Relaxed structures from a DFT study of these cases:
- solid Hg(SiMe3)2; molecular crystal
- gaseous Hg(SiMe3)2

They can include metastable forms, forms that only their symmetry keeps from distorting, and reference structures, such as a clean host or a free molecule. Many lattices were held, and may come from another functional.

The crystal (HgSi2C6H18), relaxed in rev-vdW-DF2 with the lattice free:
{"group": "Ccce", "origin": 2, "cell": {"a": 14.69, "b": 17.662, "c": 8.937}, "sites": [["C", "16i", 0.0095, 0.1332, 0.0377], ["C", "16i", 0.1324, 0.0495, 0.6499], ["C", "16i", 0.1932, 0.1624, 0.4103], ["H", "16i", 0.0061, 0.0867, 0.1201], ["H", "16i", 0.0296, 0.185, 0.0981], ["H", "16i", 0.0642, 0.1192, 0.9576], ["H", "16i", 0.0797, 0.0323, 0.7309], ["H", "16i", 0.1376, 0.0047, 0.564], ["H", "16i", 0.185, 0.2192, 0.3608], ["H", "16i", 0.1874, 0.1203, 0.3195], ["H", "16i", 0.1978, 0.052, 0.71], ["H", "16i", 0.2375, 0.159, 0.9574], ["Hg", "8e", 0.1046, 0.25, 0.75], ["Si", "16i", 0.1045, 0.1439, 0.5601]]}

A free molecule (6 C, 18 H, 1 Hg and 2 Si atoms), relaxed in rev-vdW-DF2:
27
pbc="F F F"
H -2.864 3.386 -1.434
H -1.398 3.523 -0.431
H -2.795 2.594 0.16
H -3.603 -0.099 -1.249
H -2.667 -0.689 -2.641
H -3.648 0.79 -2.792
H -1.268 2.373 -3.805
H -0.199 0.954 -3.688
H 0.257 2.477 -2.892
H 3.116 -0.676 3.399
H 1.773 0.491 3.342
H 3.092 0.598 2.155
H 3.44 -1.648 -0.018
H 2.321 -3.029 -0.056
H 3.456 -2.842 1.303
H 1.206 -3.031 3.328
H -0.013 -3.221 2.044
H -0.208 -1.951 3.273
Hg 0 0 0
C -2.205 2.839 -0.737
C -2.994 0.219 -2.11
C -0.592 1.819 -3.131
C 2.46 -0.104 2.721
C 2.801 -2.291 0.606
C 0.531 -2.48 2.651
Si -1.521 1.28 -1.57
Si 1.521 -1.28 1.57

A free molecule (6 C, 18 H, 1 Hg and 2 Si atoms), relaxed in rev-vdW-DF2:
27
pbc="F F F"
H -1.481 3.498 -0.356
H -2.856 2.521 0.206
H -2.938 3.348 -1.368
H -3.593 -0.154 -1.273
H -2.635 -0.691 -2.671
H -3.649 0.768 -2.796
H -1.303 2.435 -3.754
H -0.202 1.038 -3.666
H 0.215 2.55 -2.829
H 3.122 0.598 2.11
H 3.166 -0.677 3.352
H 1.821 0.49 3.317
H 3.44 -1.65 -0.066
H 2.317 -3.029 -0.09
H 3.471 -2.845 1.253
H 1.252 -3.029 3.313
H 0.016 -3.221 2.045
H -0.164 -1.95 3.275
Hg 0 0 0
C -2.269 2.801 -0.682
C -2.986 0.197 -2.122
C -0.618 1.879 -3.09
C 2.499 -0.105 2.684
C 2.807 -2.293 0.566
C 0.567 -2.479 2.644
Si -1.542 1.281 -1.548
Si 1.542 -1.281 1.548
